Calculated properties

## ordered Al0.25In0.75N [P-43m]
HSE06 results
remark: doubtful: it includes the strain energy of another functional's geometry
alloy formation enthalpy from the F-43m parent compounds AlN and InN: 40.35 meV/atom

## ordered Al0.75In0.25N [P-43m]
HSE06 results
remark: doubtful: it includes the strain energy of another functional's geometry
alloy formation enthalpy from the F-43m parent compounds AlN and InN: 59.13 meV/atom